## wurtzite MgTe, I on the Te site, doped at 1 in 18, biaxially strained by -0.5% in the (0001) plane
PBE+D3 results
remark: doubtful: it includes the strain energy of another functional's geometry
substitution energy: 1.38 eV